Calculated properties

- orthorhombic SnBa$_2$ (Pnma, no. 62): r2SCAN volume 44.4 Å³/atom
- LiSr3Tl (Cmcm): PBEsol volume 36.8 Å³/atom
- monoclinic Cd$_3$Se$_2$S (Cc, no. 9): HSE06 volume 27.8 Å³/atom
- orthorhombic TiLi$_4$O$_4$ (Cmcm, no. 63): HSE06 volume 9.9 Å³/atom